Within optB86b-vdW, ordered WS1.5Te0.5 (space group No. 31) is found to have a computed smallest direct gap of 1.167 eV.

CsLaS2 (space group No. 166) (+2% isotropic strain within the (0001) plane) was studied in DFT-PBEsol, where its lowest optical phonon at the zone centre (negative if imaginary) equals 54.20 cm⁻¹.

MnAuSb (space group F-43m) (on the lattice of MnPtSb) was studied in DFT (r2SCAN), where its net moment equals 1.59 μB per atom.

Within DFT-PBE, CdScV (space group No. 107) is found to have a density of states within about 0.2 eV of the Fermi level of 0.769 states/eV per atom and a mean Fermi velocity of 2.534 10⁵ m/s.

Within TPSS, CNVW (space group No. 10) is found to have a density of states within about 0.2 eV of the Fermi level of 0.295 states/eV per atom.

Within DFT (r2SCAN), WNBr (space group P-6m2) is found to have a density of states within about 0.2 eV of the Fermi level of 0.805 states/eV per atom.

Within DFT (LDA), ordered GaTe0.25Se0.75 (space group No. 156) (applied [1-100]–[0001] shear of +0.75%) (remark: doubtful: the gap is so narrow that the bands may be inverted) is found to have a mean electron mass of 0.06 electron masses.

BaSrTiSnO6 (space group Pmmm) (at 5 GPa) was studied in rigid-ion Morse (force field), where its lowest optical phonon at the zone centre (negative if imaginary) equals 110.3 cm⁻¹.